At the r2SCAN, with a core hole level, Pb2CoAc in Cmcm (element: Co) shows a mean Co 2p3/2 binding energy with a core hole of 777.29 eV and a range of the Co 2p3/2 binding energies over the sites of 0.00 eV.
At the r2SCAN, with a core hole level, CoLaGe2 in Cmcm (element: Co) shows a mean Co 2p3/2 binding energy with a core hole of 777.86 eV and a range of the Co 2p3/2 binding energies over the sites of 0.00 eV.